Computed values

amorphous multicomponent oxide with In, Ga and Zn cations in a mole ratio of 2:3:1, O atom (bonded to 2 Ga and 1 Zn at 1.83 to 1.94 Å), melt-quench model no. 6, without defects by r²SCAN (remark: such values missed their lab check; a learned potential made the glass) → quadrupole coupling C_Q of ¹⁷O 5.46 MHz, field-gradient asymmetry η 0.74
fluorinated MgO(111) holding 13.1 bridging F and 1.1 adsorbed HF, both per nm², simulation cell with a 0.92 nm² cross-section parallel to the surface by RPBE//r²SCAN+rVV10 → shift of the vacuum level from the unmodified surface (against the potential deep in the slab) 0.79 eV
α-quartz SiO2(10-10) with 7.6 vicinal silanols per nm², ordered monolayer of the silanetriol C10H7F17O3Si (O-H* + R-Si(OH)3 → O-Si(OH)2R* + H2O, R = 1H,1H,2H,2H-perfluorodecyl) by optB88-vdW on rev-vdW-DF2 geometries (remark: this kind of calculation missed its lab check; the silanes aren't cross-linked) → packing density with the lowest energy per molecule (out of 2.55 and 3.82) 3.82 molecules/nm²
MoO2F2* → MoOF2* + O* on Mo(110) precovered with 10.7 CO/nm², 1.12 nm² of surface per periodic cell by r²SCAN+rVV10//rev-vdW-DF2 (remark: the same calculation in rev-vdW-DF2 missed its lab check on clean surfaces' barriers; the layer rearranges into a higher form than its reference, and a lower one may exist; the clean surface was searched harder than the layer) → energy of the transition state less that on the clean surface, both relative to the gas 2.46 eV
oxygen atom transfer between IrCl(CO)3 and N2O to give IrOCl(CO)3 and N2 in the gas phase by ωB97X-D3(BJ) → activation entropy at 298 K and 1 bar (from separated reactants, singlet path) -125.3 J/(mol K), zero-point contribution to the activation enthalpy (from separated reactants, singlet path) -8.6 kJ/mol
AbA BcB-stacked Janus bilayer WSSe (Se-W-S/S-W-Se), ε_biaxial = -2%, registry given bottom first, anions in caps by LDA (remark: not checked against measurements) → interlayer spacing between the facing atomic planes 2.920 Å, electrostatic potential step (vacuum above minus below) -87.6 mV, interlayer shear mode of rigid layers 18.2 cm-1, interlayer breathing mode of rigid layers 27.6 cm-1, splitting of the top two valence bands at K 94 meV, mean electrostatic potential at the upper layer's atoms minus the lower's -85.3 mV
amorphous gallium-zinc oxide (5:1 Ga:Zn), O atom (bonded to 2 Ga and 2 Zn; 3.41 Å from the defect) at interstitial H (charge -1; as a hydroxyl; nearest metals Ga at 2.4 Å, Ga at 2.6 Å, Zn at 2.6 Å, Ga at 2.7 Å and Zn at 2.9 Å) by r²SCAN (remark: not checked against measurements; a learned potential made the glass; metals trap two of the electrons; includes a lasting rearrangement of the glass; without the cell's charged background, about 0.2 eV higher per unit of positive charge; with the core hole its sign may differ) → initial-state O 1s binding-energy shift (relative to its element's mean in the defect-free film) 0.20 eV, initial-state O 1s binding-energy shift (relative to the same atom without the defect) 0.00 eV
fluorinated monoclinic HfO2(-111), with 18.3 F per nm², Si atom (bonded to H and 3 N) of intact adsorbed SiH(NMe2)3, coverage 0.76 per nm² by HSE06 ΔSCF on r²SCAN+rVV10 geometries (remark: not checked against measurements; the surface is metastable, as it has a lower form; a bond of the surface opens) → core-level Si 2p3/2 binding-energy shift (relative to Si bonded to H and 3 N in gaseous SiH(NMe2)3) 3.10 eV
a-Ta2O5 with OH coverage of 4.7 nm⁻², Ta atom (in Cl4Ta; bonded to 4 Cl, and to O of the surface) of the adsorbed product of the step O-H* + TaCl5 → O-TaCl4* + HCl, adsorption density 0.79 nm⁻² by r²SCAN+rVV10 (remark: one small patch, and a learned potential made the glass; the surface is metastable, as it has a lower form; the product may have lower forms) → shortest bond length Ta-Cl 2.30 Å, longest bond length Ta-Cl 2.40 Å, bond length Ta-O (to the surface) 1.77 Å, height above the adsorbate-free surface's top heavy atom 0.2 Å
V_S near the a-HfO2/1L-WS2 interface, 1.5 Å into the monolayer WS2 from interface 2, total charge +1, reaction: H in the S vacancy → the vacancy + H on a nearby anion by HSE06+D3(BJ) + transition-state theory with a kT/h prefactor (remark: one path at one site in one model; not checked against measurements) → log10 of the zero-point-corrected forward rate per second (at 125 °C) -11.1, log10 of the zero-point-corrected forward rate per second (at 400 °C) -1.0
amorphous multicomponent oxide with In, Ga and Zn cations in a mole ratio of 3:1:2, O atom (bonded to 1 In, 1 Ga and 1 Zn; 2.91 Å from the defect) at an O vacancy holding one H (charge -1; as H on metal; the missing O was bonded to 1 In and 3 Zn; nearest metals Zn at 1.7 Å, Zn at 1.9 Å, In at 2.0 Å, Zn at 2.1 Å and Zn at 3.3 Å) by r²SCAN (remark: not checked against measurements; a learned potential made the glass; it may ionize in a larger cell; metals trap two of the electrons, and in HSE06 such forms are almost never as stable as charge +1; without the cell's charged background, about 0.2 eV higher per unit of positive charge; with the core hole its sign may differ) → initial-state O 1s binding-energy shift (relative to its element's mean in the defect-free film) 0.22 eV, initial-state O 1s binding-energy shift (relative to the same atom without the defect) 0.30 eV
gaseous TeMe(NHtBu)⁻, doublet, anion of: (tert-butylamido)(methyl)tellurium by ωB97X-D3(BJ) → Te-C distance (center to ligand) 2.142 Å, Te-N distance 2.667 Å, C-Te-N angle 79 degrees
4H-SiC (P63mc), Si on C's site next to Ti on Si's site, 4H polytype, charge +3, spin 1/2, on the quasi-cubic site of C and the quasi-cubic site of Si, about Cs symmetry, nucleus: Si with 3 C at 1.87 to 1.91 Å, 2.65 Å from the atom with the most spin, mean of 2 alike by HSE06 (remark: the ground state is unsure; the isotropic part lacks core polarization) → principal ²⁹Si hyperfine value (smallest in size) -24.2 MHz, principal ²⁹Si hyperfine value (middle in size) -26.2 MHz, principal ²⁹Si hyperfine value (largest in size) -65.6 MHz
substitutional Mg on Si sites at the (011) twin boundary of MnP-type NiSi, Γ = 1/0.66 atoms/nm² by RPBE (remark: not checked against measurements) → Rice-Wang change in the work of separation per solute atom (negative if embrittling) (solute at its most stable site on either fracture surface) -0.73 eV
a regular C-C bond near the interface of SiO2 on the polar faces of 4H-SiC (model 4), 1.1 Å into the 4H-SiC from interface 1, the Si face, (0001), of 4H-SiC against SiO2, total charge +1, reaction: among the atoms of C-H-C, a step that breaks C-H and forms C-C and O-H by HSE06 (remark: one path at one site in one model; a more direct path may be much lower; not checked against measurements) → forward barrier 1.25 eV
gaseous Ge(OMe)3, name: trimethoxogermanium by G0W0@ωB97X-D3(BJ)//ωB97X-D3(BJ) (remark: not checked against measurements) → binding energy of occupied level 7 (counted from the highest, with levels of like energy grouped) 11.7 eV, binding energy of occupied level 8 (counted from the highest, with levels of like energy grouped) 12.4 eV, binding energy of occupied level 9 (counted from the highest, with levels of like energy grouped) 12.8 eV, binding energy of occupied level 10 (counted from the highest, with levels of like energy grouped) 14.9 eV, binding energy of occupied level 11 (counted from the highest, with levels of like energy grouped) 14.9 eV, binding energy of occupied level 12 (counted from the highest, with levels of like energy grouped) 14.9 eV